formula & space group & case & functional & remark & result \\
\hline
Pt₂S₆Sn & No. 12 & platinum self-interstitial (Ptᵢ), in the growth that favours it most & r2SCAN+rVV10 with HSE06 band edges & further charges may be stable & formation energy with Fermi level at valence band top (charge +2) -0.03 eV \\
Ba5Si2N6 & P212121 & C on N's site, site 4a at 0.06 0.82 0.39, in equilibrium with the phases into which the crystal would decompose & r2SCAN with HSE06 band edges & - & formation energy with Fermi level at valence band top (charge 0) 4.49 eV \\